First-principles data

r²SCAN predicts that the Tb-Pt-Sn compound TbPtSn (No. 62) has a number of electrons in occupied 5p states per Sn atom of 2.9 and an occupied Sn 5p band center relative to the Fermi level of -3.12 eV.